Calculated properties

Compound, Symmetry, Method, Result
Ga2Au2Sr, "P4/nmm, no. 129", PBEsol + spin-orbit coupling, plasma energy ħω_p along a 5.4 eV; c-axis plasma frequency 3.1 eV
D022 InPd3, -, r2SCAN meta-GGA, intraband plasma frequency Ωp 5.9 eV; RMS Fermi speed 0.79 ×10⁶ m/s; ω_log 13 meV; coupling-weighted RMS phonon energy 15 meV; electron-phonon coupling constant λ times mean square phonon energy 31 meV²; phonon energy ħω where cumulative λ(ω) reaches λ/2 14 meV
SnCaLi, "P-6m2, no. 187", PBEsol + spin-orbit coupling, plasma energy ħω_p along a 2.4 eV; c-axis plasma frequency 2.3 eV
Mo2WV, "Fm-3m, no. 225", r2SCAN meta-GGA, intraband plasma frequency Ωp 7.5 eV; RMS Fermi speed 0.85 ×10⁶ m/s; density of states at the Fermi level for both spins 0.45 per eV per atom; λe-ph 0.23; electron-phonon coupling parameter for transport 0.23; energy below which phonons contribute 50% of the transport coupling constant λtr 28 meV
Ni2LaAs2, "P4/nmm, no. 129", r2SCAN meta-GGA, intraband plasma frequency Ωp 3.7 eV; RMS Fermi speed 0.48 ×10⁶ m/s; ω_log 5.8 meV; coupling-weighted RMS phonon energy 9.4 meV; electron-phonon coupling constant λ times mean square phonon energy 92 meV²; phonon energy ħω where cumulative λ(ω) reaches λ/2 5.2 meV
Al8Cu4Ca, "I4/mmm, no. 139", r2SCAN meta-GGA, intraband plasma frequency Ωp 4.6 eV; RMS Fermi speed 0.77 ×10⁶ m/s; density of states at the Fermi level for both spins 0.20 per eV per atom; λe-ph 0.19; electron-phonon coupling parameter for transport 0.20; energy below which phonons contribute 50% of the transport coupling constant λtr 24 meV
Rh3GdB2, "P6/mmm, no. 191", GGA-PBEsol, ħω_p (majority spin) 3.4 eV; majority-spin density of states at the Fermi level 0.27 per eV per atom; electron-phonon coupling strength in the majority-spin channel 0.75; majority-spin transport electron-phonon coupling constant 0.85; minority-spin plasma energy 3.5 eV; minority-spin electronic density of states N_↓(EF) 0.25 per eV per atom
Al5CuIrBa, "Imm2, no. 44", PBEsol + spin-orbit coupling, intraband plasma frequency Ωp 4.2 eV; RMS Fermi speed 0.66 ×10⁶ m/s; density of states at the Fermi level for both spins 0.30 per eV per atom; λe-ph 0.30; electron-phonon coupling parameter for transport 0.29; energy below which phonons contribute 50% of the transport coupling constant λtr 18 meV
Ir7Mg4As6, "Im-3m, no. 229", PBEsol + spin-orbit coupling, intraband plasma frequency Ωp 2.2 eV; RMS Fermi speed 0.36 ×10⁶ m/s; density of states at the Fermi level for both spins 0.23 per eV per atom; λe-ph 0.36; electron-phonon coupling parameter for transport 0.37; energy below which phonons contribute 50% of the transport coupling constant λtr 13 meV
Hf, P63/mmc, PBEsol + spin-orbit coupling, intraband plasma frequency Ωp 4.7 eV; RMS Fermi speed 0.37 ×10⁶ m/s; ω_log 10 meV; coupling-weighted RMS phonon energy 11 meV; electron-phonon coupling constant λ times mean square phonon energy 110 meV²; phonon energy ħω where cumulative λ(ω) reaches λ/2 11 meV
CaIrSi3, I4mm, PBEsol + spin-orbit coupling, intraband plasma frequency Ωp 4.3 eV; RMS Fermi speed 0.56 ×10⁶ m/s; ω_log 20 meV; coupling-weighted RMS phonon energy 26 meV; electron-phonon coupling constant λ times mean square phonon energy 380 meV²; phonon energy ħω where cumulative λ(ω) reaches λ/2 21 meV
YbMgGa4, P-6m2, r2SCAN meta-GGA, intraband plasma frequency Ωp 3.0 eV; RMS Fermi speed 0.52 ×10⁶ m/s; ω_log 13 meV; coupling-weighted RMS phonon energy 17 meV; electron-phonon coupling constant λ times mean square phonon energy 50 meV²; phonon energy ħω where cumulative λ(ω) reaches λ/2 14 meV
AlPdTb, "P-62m, no. 189", r2SCAN meta-GGA, plasma energy ħω_p along a 3.1 eV; c-axis plasma frequency 5.0 eV
Ti8CN7, "Fm-3m, no. 225", r2SCAN meta-GGA, intraband plasma frequency Ωp 6.0 eV; RMS Fermi speed 0.59 ×10⁶ m/s; ω_log 36 meV; coupling-weighted RMS phonon energy 44 meV; electron-phonon coupling constant λ times mean square phonon energy 1200 meV²; phonon energy ħω where cumulative λ(ω) reaches λ/2 33 meV
TiW, Amm2, r2SCAN meta-GGA, intraband plasma frequency Ωp 4.5 eV; RMS Fermi speed 0.38 ×10⁶ m/s; ω_log 19 meV; coupling-weighted RMS phonon energy 22 meV; electron-phonon coupling constant λ times mean square phonon energy 240 meV²; phonon energy ħω where cumulative λ(ω) reaches λ/2 20 meV
PtLa, "Cmcm, no. 63", r2SCAN meta-GGA, intraband plasma frequency Ωp 5.3 eV; RMS Fermi speed 0.62 ×10⁶ m/s; density of states at the Fermi level for both spins 0.72 per eV per atom; λe-ph 0.45; electron-phonon coupling parameter for transport 0.43; energy below which phonons contribute 50% of the transport coupling constant λtr 9.0 meV